Simulation summary

With r2SCAN+D3(BJ)-ATM, we obtain for the (100) surface plane of LaAgOSe in P4/nmm (film thickness 10.2 Å) an electron affinity χ of 2.59 eV.
Calculations on Ge substituting for Sn in Ti5Ga2Sn in Fmmm (1 in 4) with DFT-r2SCAN yield a unit-cell parameter a of 9.668 Å, a cell length b of 9.689 Å, a unit-cell parameter c of 11.55 Å, a doped-site bond distance d_avg, averaged over the 10 nearest neighbours of 2.756 Å and a ΔV/V (per-atom volumes) of -1.536 %.
With DFT-HSE06, we obtain for the (100) surface plane of ScRu₄Sn₃ intermetallic in I4/mmm (film thickness 9.0 Å) (remark: doubtful: it includes the strain energy of another functional's geometry) an E_surf of 1.79 J/m².
With r2SCAN+rVV10, we obtain for the (100) surface plane of CoVO₄ (cobalt vanadium oxide) in C2/m (film thickness 5.5 Å) an ionization energy of 7.71 eV.
With DFT-HSE06, we obtain for the (112̄0) surface plane of LaMnSbO₆ in P312 (film thickness 5.1 Å) a theoretical energy gap of 3.14 eV.
Calculations on a thin (001)-oriented layer of Sr₂SbBr (approx. thickness: 10 Å, orientation: {100} (parent cubic basis), substitution: P for outermost Sb) with DFT-HSE06 yield a theoretical energy gap of 1.72 eV.
With DFT-HSE06, we obtain for Li₁₄Mn₂O₉ (lithium manganese oxide) in P3̄ (remark: doubtful: it includes the strain energy of another functional's geometry) an E_f of -1.85 eV atom⁻¹.
With DFT-HSE06, we obtain for the (110) surface of Au5In2 in C2/c (9.6 Å film) (remark: doubtful: it includes the strain energy of another functional's geometry) an E_surf of 0.72 J/m².